hybrid DFT (HSE06) gives the (110) Au2 Cs1 Rb1 surface (space group Amm2, #38) (12.1 Å thin film) an ionization potential of 3.0 eV.

r2SCAN+D4 gives a two-dimensional structure of H2 S2 Sr1 (space group P-3m1, #164) (2-layer) an ionization potential of 5.5 eV.

PBEsol+D3(BJ) gives the (010) Ag1 Cd1 In1 Se3 surface (space group Cm, #8) (4.3 Å thin film) an ionization potential of 5.4 eV.

DFT (PBEsol) gives the (100) Al4 Ga1 P1 Sb4 surface (space group Imm2, #44) (4.3 Å thin film) an ionization potential of 5.3 eV.

WC predicts that a sheet of AsSeCl has an ionization potential of 5.7 eV.

SCAN+rVV10 predicts that a two-dimensional structure of In4 S1 Se3 (space group Pm, #6) (2-layer) (remark: doubtful) has an ionization potential of 5.9 eV.

DFT (r2SCAN) predicts that a two-dimensional structure of I4 Mg1 V1 (space group P2/m, #10) (2-layer) has an ionization potential of 5.3 eV.

DFT (r2SCAN) gives the (100) zircon-type lutetium orthovanadate surface (7.0 Å thin film) an ionization potential of 7.7 eV.

N12-SX predicts that the (100) surface of RbO4Br (space group Pnma) (9.4 Å film) has an ionization potential of 8.4 eV.

r2SCAN+rVV10 predicts that the (010) surface of SrCrMn2F8 (space group Cmmm) (11.1 Å film) (remark: not the ground state) has an ionization potential of 4.2 eV.

DFT (r2SCAN) predicts that the (010) Hg1 Na1 Se1 surface (space group C2/m, #12) (8.0 Å thin film) has an ionization potential of 5.1 eV.

DFT (r2SCAN) predicts that the (11-20) Cd2 Hg1 S1 Se2 surface (space group P3m1, #156) (4.3 Å thin film) has an ionization potential of 5.9 eV.